According to DFT (PBEsol), fcc Ir Σ11 (113)[1-10] symmetric tilt grain boundary containing Ru solute (A = 0.86 nm² per solute) (remark: the same calculation in r2SCAN missed its lab check) has an E_seg at the most favorable segregation site, relative to a substitutional site in bulk Ir (negative if bound) of -0.01 eV.

At the DFT (PBEsol) level, interfacial Ru in the Ir(111)/Ti-TiN(111) coincidence interface (Ti-terminated TiN) (1 solute per 1.02 nm², 16:13 surface unit cell match, twist angle 13.9°, TiN strain 0.8% and 0.8%) (remark: not checked against measurements; an idealized interface, with no sites tried inside the TiN) shows an E_seg at the most favorable segregation site, relative to a substitutional site in bulk Ir (negative if bound) of 0.03 eV.

At the DFT (r2SCAN) level, P at the coincidence interface of Ir(111) with β-Si3N4(0001) (substituting on the most open Ir site, one solute atom per 1.60 nm², matched at 25:3 surface cells, rotated by 30°, Si3N4 strained by 3.2% and 3.2%) (remark: not checked against measurements; an idealized interface, with no sites tried inside the Si3N4) shows a segregation energy from substitutional solution in bulk iridium (negative when the solute is bound) of -2.07 eV.

According to RPBE, Cl at the coincidence interface of Ir(111) with O-terminated α-quartz SiO2(0001) (one solute atom per 0.83 nm², matched at 13:4 surface cells, rotated by 13.9°, SiO2 strained by -0.4% and -0.4%) (remark: not checked against measurements; an idealized interface, with no sites tried inside the SiO2; the partner has distorted) has an E_seg at the most favorable segregation site, relative to a substitutional site in bulk Ir (negative if bound) of -4.00 eV.

At the DFT (r2SCAN) level, Al at the Ir(111)/TaN(0001) coincidence interface with Ta-terminated WC-type TaN (solute on the most open Ir site, one per 1.02 nm², 16:13 cell match, 13.9° rotation, TaN strain 2.7% and 2.7%) (remark: not checked against measurements; an idealized interface, with no sites tried inside the TaN) shows a segregation energy from substitutional solution in bulk iridium (negative when the solute is bound) of 0.61 eV.

According to DFT (PBEsol), S at the Ir(111)/α-Al2O3(0001) coincidence interface with Al-terminated α-Al2O3 (1 solute per 0.77 nm², 3:1 surface unit cell match, twist angle 30°, Al2O3 strain -1.1% and -1.1%) (remark: not checked against measurements; an idealized interface, with no sites tried inside the Al2O3; the cell's two interfaces act on each other across the thin layer) has an E_seg at the most favorable segregation site, relative to a substitutional site in bulk Ir (negative if bound) of -1.53 eV.

At the RPBE level, Cl-doped Ir(111)/bcc Ta(110) coincidence interface (A = 0.77 nm² per solute, coincidence lattice of 6:5 surface meshes, azimuthal rotation 19.5°, Ta strained by 0.8% and -1.3%) (remark: not checked against measurements; an idealized interface, with no sites tried inside the Ta) shows an E_seg at the most favorable segregation site, relative to a substitutional site in bulk Ir (negative if bound) of -1.74 eV.

According to DFT (PBEsol), S at the metal/ceramic-type coincidence boundary joining Ir(111) to the Si-terminated (111) face of 3C-SiC (1 solute per 0.77 nm², 4:3 surface unit cell match, twist angle 30°, SiC strain 1.9% and 1.9%) (remark: not checked against measurements; an idealized interface, with no sites tried inside the SiC) has an E_seg at the most favorable segregation site, relative to a substitutional site in bulk Ir (negative if bound) of -0.98 eV.